DFT results

Formula & Space group & Case & Method & Formation energy from the elements [eV per atom] & measured \\
\hline
Hg3Rh5Fe2Mn2 & Cmme & - & r2SCAN meta-GGA & -0.21 & - \\
SnAl2Zr & I4/mmm & - & r2SCAN meta-GGA & -0.34 & - \\
Th3Ga3CsTe3 & P-31m & - & r2SCAN+rVV10 & -1.10 & - \\
nickel diphosphide & Pnnm & - & OFR2 & -0.45 & NiP2 (C2/c): formation enthalpy = -40 kcal/mol (298 K) \\
TiHf6ScN10 & C2/m & - & r2SCAN meta-GGA & -1.90 & - \\
Re3Mo3LiTe8 & R3 & - & r2SCAN+rVV10 & -0.30 & - \\
bismuth(III) selenide & Pmma & without spin polarization & r2SCAN+rVV10 & -0.38 & Bi2Se3 (R-3m): formation enthalpy = -0.294 eV/atom (298 K, free-energy function of solid estimated, Knudsen effusion) \\
Cs2InAlF6 & Fm-3m & - & r2SCAN meta-GGA & -3.16 & - \\
Nb2MnFeRuSi & P21/m & - & r2SCAN meta-GGA & -0.40 & - \\
Ti2Mn3N5 & I4/mmm & - & r2SCAN meta-GGA & -1.11 & - \\
Cd2(OH)2ClF & Pmc21 & - & r2SCAN+rVV10 & -1.49 & - \\
SrBa6O7 & R-3 & - & r2SCAN meta-GGA & -2.78 & - \\
ordered Co3Ge0.4Si0.6 & I4/mmm & - & r2SCAN meta-GGA & -0.15 & - \\
Ca3Fe2Te2O12 & I41/acd & - & r2SCAN meta-GGA & -2.02 & - \\
CuK4Cl5 & C2/m & - & r2SCAN meta-GGA & -1.88 & - \\
ZnCu16Gd7O32 & P1 & - & r2SCAN+U & -1.75 & - \\
V2Hf2O9 & Cmce & - & r2SCAN meta-GGA & -3.10 & - \\
Ga4SiS8 & F-43m & - & r2SCAN+rVV10 & -0.62 & - \\
ordered W0.6Mo0.4O3 & Pnma & - & r2SCAN+U+rVV10 & -2.06 & - \\
Nb3Zr3CN5 & P4mm & - & r2SCAN meta-GGA & -1.43 & - \\
Ti4Hf8ScMg3N16 & I4/mmm & - & r2SCAN meta-GGA & -1.84 & - \\
PtBaSe2 & Cmcm & - & r2SCAN+rVV10 & -1.29 & - \\
PaAlBa2O6 & Fm-3m & - & r2SCAN meta-GGA & -3.48 & - \\
MoBa2O5 & Pna2_1 & - & r2SCAN+U & -2.77 & - \\
BiBa3O5 & P2_1/c & - & r2SCAN+rVV10 & -2.39 & - \\
(H3O)8NiSn3(Cl2)Cl22·32H2O & P1 & - & r2SCAN+rVV10 & -1.06 & - \\
AuW2Ti & P4_2/mmc & - & r2SCAN meta-GGA & 0.13 & - \\
Cd4La2K3As3Se4 & P-3m1 & - & r2SCAN meta-GGA & -1.23 & - \\
HfThSi2O8 & I-4m2 & - & r2SCAN meta-GGA & -3.47 & - \\
BiZnReO6 & P21212 & - & r2SCAN meta-GGA & -1.56 & - \\
LiZnSb & F-43m & - & r2SCAN meta-GGA & -0.46 & - \\
AlIn2Mg4CuAgLiS10 & P2_1 & - & r2SCAN meta-GGA & -1.20 & - \\